Formula	Symmetry	Functional	Formation enthalpy [eV atom⁻¹]
HfOsP	P-62m	DFT-r2SCAN	-0.95